First-principles data

When Ba3NiAu (C2/m) is calculated with r²SCAN+rVV10, the E$_{form}$ is -0.27 eV per atom.
When Ag$_2$PS$_4$Sb (Cm) is calculated with DFT (r2SCAN), the E$_{form}$ is -0.19 eV per atom.
We ran DFT (r2SCAN) on AgAu$_2$Sn$_2$ (Immm) and found that its E$_{form}$ is -0.03 eV per atom.
When AmK$_5$O$_5$ (C2/m) is calculated with DFT (r2SCAN), the E$_{form}$ is -1.85 eV per atom.
We ran r²SCAN+U on IrNiO$_6$Rh (P$\bar{3}$1c) and found that its E$_{form}$ is -0.91 eV per atom.
We ran DFT (r2SCAN) on BaOs$_4$Sb$_{12}$ skutterudite and found that its E$_{form}$ is -0.23 eV per atom.
We ran r²SCAN+U on CrF$_8$Li$_2$Tl (Cmmm) and found that its E$_{form}$ is -2.74 eV per atom.
We ran DFT (r2SCAN) on ordered Rb$_{0.75}$K$_{0.25}$F (Pm$\bar{3}$m) and found that its E$_{form}$ is -2.87 eV per atom.
When AmO$_6$Rb$_6$ (R$\bar{3}$) is calculated with DFT (r2SCAN), the E$_{form}$ is -1.73 eV per atom.
We ran r²SCAN+U on NiO$_9$P$_3$ (P$\bar{1}$) and found that its E$_{form}$ is -2.05 eV per atom.
We ran DFT (r2SCAN) on V2Pd6Pt (C2/m) and found that its E$_{form}$ is -0.29 eV per atom.
We ran DFT (r2SCAN) on Al$_6$LaMn$_6$ (Imm2) and found that its E$_{form}$ is -0.28 eV per atom.
When KC$_2$O$_4$N$_5$·2H$_2$O (P1) is calculated with r²SCAN+rVV10, the E$_{form}$ is -0.54 eV per atom.
We ran r²SCAN+rVV10 on InK$_3$Pu$_2$S$_6$ (C2/m) and found that its E$_{form}$ is -1.67 eV per atom.
We ran r²SCAN+rVV10 on RbAgCrTe₃ (P2₁/m) and found that its E$_{form}$ is -0.55 eV per atom.
We ran r²SCAN+rVV10 on Cs$_2$I$_6$InY (Fm$\bar{3}$m) and found that its E$_{form}$ is -1.45 eV per atom.
We ran r²SCAN+rVV10 on Cs$_2$PbS$_4$Th (P2/m) and found that its E$_{form}$ is -1.64 eV per atom.
We ran DFT (r2SCAN) on LaGaSi (I41md) and found that its E$_{form}$ is -0.81 eV per atom.
When C$_{17}$H$_{18}$O$_4$ (Cc) is calculated with r²SCAN+rVV10, the E$_{form}$ is -0.18 eV per atom.
When Pu2C3-type gadolinium sesquicarbide is calculated with DFT (r2SCAN), the E$_{form}$ is -0.34 eV per atom.
We ran DFT (r2SCAN) on Cr$_2$FeS$_3$Se (Cm) and found that its E$_{form}$ is -0.84 eV per atom.
We ran DFT (r2SCAN) on Ba$_4$GaO (P2$_1$/m) and found that its E$_{form}$ is -1.06 eV per atom.
We ran DFT (r2SCAN) on ordered Ba$_{0.75}$Ca$_{0.25}$Mg (P4/mmm) and found that its E$_{form}$ is -0.05 eV per atom.
When BaCd2Ti2O7 (Imm2) is calculated with DFT (r2SCAN), the E$_{form}$ is -2.63 eV per atom.